rev-vdW-DF2 predicts that Si(OMe)4 adsorbed on bare Cu(111) (coverage 1.14 per nm², intact) has a minimum O-Cu distance between adsorbate O and surface Cu of 2.36 Å.